Crystal  Symmetry  Functional  Computed energy band gap [eV]
monoclinic Ag(C4H6N2S)(NO3)  #4  HSE  3.83
tetragonal Be16Ge15BiAs32  #81  r2SCANh  0.00
rhombohedral KInCr2O8  #148  r2SCAN+rVV10  2.94
orthorhombic Ba5Ga4Se10  #42  r²SCAN  2.37